formula, space group, case, functional, result
In7N3Sb2As2, P1, at 1 GPa, PBEsol, volume 22.7 Å³ per atom
CaRhSe3, Cmcm, -1% biaxial strain in the (001) plane, PBEsol, "density of states within about 0.2 eV of the Fermi level 0.438 states/eV per atom; energy relative to the unstrained cell 1.752 meV/atom; mean in-plane stress, positive in tension -1.412 GPa"